Computed values

We ran ωB97X-D3(BJ) on gaseous YCl3(OH2) (name: aquatrichloroyttrium) and found that its ∠(Cl–Y–O)_max is 110 °.